Simulation summary

HgKO (space group I4/mmm); r2SCAN+rVV10; net moment 0.00 μB per atom
Li6YAlO6 (space group R3); r2SCAN meta-GGA; net moment 0.00 μB per atom
Be₂SrF₆ (space group Fmm2); r2SCAN meta-GGA; net moment 0.00 μB per atom
Cs₃I₃O₈ (space group Cm); r2SCAN+rVV10; net moment 0.00 μB per atom
GaInCoO₄ (space group R3m); r2SCAN+U; net moment 0.00 μB per atom
In₂BiRbO₆ (space group P6₃/m); r2SCAN meta-GGA; net moment 0.00 μB per atom
InPdTm (space group P6̄2m); DFT (PBE) (remark: 4f moments left out); net moment 0.00 μB per atom
SrSbSe₂F (space group P4/nmm); rev-vdW-DF2; net moment 0.00 μB per atom
HgAu (space group P3̄m1); r2SCAN meta-GGA; net moment 0.00 μB per atom
AlLiSiO₄ (space group Pc); HSE06 hybrid DFT; net moment 0.00 μB per atom
AuK₃S₂ (space group Ibam); r2SCAN+rVV10; net moment 0.00 μB per atom
PdK₂Cl₆ (space group I4/mmm); r2SCAN meta-GGA; net moment 0.00 μB per atom
Hf₂NiO₅ (space group I4/m); DFT (PBE); net moment 0.00 μB per atom
In6RhCl3 (space group R-3c); r2SCAN+rVV10; net moment 0.00 μB per atom
ZnHfO3 (space group R-3); r2SCAN meta-GGA; net moment 0.00 μB per atom
WCoPb₂O₆ (space group C2/m); r2SCAN meta-GGA; net moment 0.00 μB per atom
NbSi2N4 (space group P-3m1); r2SCAN+rVV10; net moment 0.00 μB per atom
TlMo3S3 (space group P63/m); r2SCAN meta-GGA; net moment 0.00 μB per atom
MgCoB (space group P4/nmm); DFT (PBEsol); net moment 0.00 μB per atom
RhNiCr (space group Ama2); r2SCAN meta-GGA; net moment 0.00 μB per atom
ZnCsAsSe₄ (space group I4̄); r2SCAN meta-GGA; net moment 0.00 μB per atom
Ga₃Cu₅O₈ (space group R3̄m); r2SCAN meta-GGA; net moment 0.00 μB per atom
Ag₂LaKTe₄ (space group I4mm); r2SCAN+rVV10; net moment 0.00 μB per atom
Cr₂Fe₃O₆ (space group P1̄); r2SCAN+U; net moment 0.00 μB per atom